Simulation summary

r²SCAN gives Zr4Zn2C [Fd-3m] a states at the Fermi level of 0.52 per eV per atom.
r²SCAN gives Y2Pd5Pt [Pbam] a states at the Fermi level of 0.47 per eV per atom.
r²SCAN gives Pd8SnAs2 [P-1] a states at the Fermi level of 0.34 per eV per atom.
r2SCAN+rVV10 gives Au2SbTe2 [P-3m1] a states at the Fermi level of 0.55 per eV per atom.
r²SCAN predicts that Y3Mg3Au2Al [P-62m] has a states at the Fermi level of 0.69 per eV per atom.
r²SCAN predicts that CrPd3Au4 [Immm] has a states at the Fermi level of 0.42 per eV per atom.
r²SCAN predicts that BaAg8Zn4 [I4/mmm] has a states at the Fermi level of 0.38 per eV per atom.
r²SCAN predicts that Ti2RuRh9 [P4/mmm] has a states at the Fermi level of 0.72 per eV per atom.